Simulation summary

| Compound | System | Functional | Remark | Result |
|---|---|---|---|---|
| amorphous SiO2 with 4.1 OH/nm² | reaction O-[C3H9Si]* + Mo(NtBu)2(NMe2)2 → O-Mo(NtBu)2(NMe2)* + [C3H9Si]NMe2 (Mo(NtBu)2(NMe2)2 = bis(tert-butylimido)bis(dimethylamido)molybdenum) at a full inhibitor layer of (dimethylamino)trimethylsilane (bound by SiMe3(NMe2) + H* → SiC3H9* + C2H7N; 2.8 per nm²), less one molecule per cell,, lateral cell area 1.45 nm², under 10 Pa of gas | transition-state theory on optB88-vdW//r2SCAN+rVV10 | not checked against measurements; an unconfirmed saddle; one patch of a glass that a learned potential made; the slab has a lower form; with estimated vibrations | log10 of the net rate per site in s⁻¹, ignoring competing reactions (150 °C) -20.3; log10 of the net rate per site in s⁻¹, ignoring competing reactions (250 °C) -17.3; log10 of the net rate per site in s⁻¹, ignoring competing reactions (350 °C) -15.2 |
| amorphous Si3N4 with 4.3 F and 4.3 NH per nm² | reaction HfCl4 → HfCl3* + Cl* (opening one of the surface's Si-N bonds), 1.16 nm² cell, gas at 10 Pa | transition-state theory on HSE06-D3(BJ)//r2SCAN+rVV10 | r2SCAN+rVV10 missed its lab check on sticking probabilities; its edge-sharing tetrahedra may be unusually reactive; one patch of a glass that a learned potential made; the product can fall back, so it assumes a further step that takes 1 s; the saddle covers only part of the step; the slab has a lower form; with estimated vibrations | log10 of the net rate per site in s⁻¹, ignoring competing reactions (150 °C) -7.0; log10 of the net rate per site in s⁻¹, ignoring competing reactions (250 °C) -8.2; log10 of the net rate per site in s⁻¹, ignoring competing reactions (350 °C) -9.1; log10 of the net rate per site in s⁻¹, ignoring competing reactions (450 °C) -9.8 |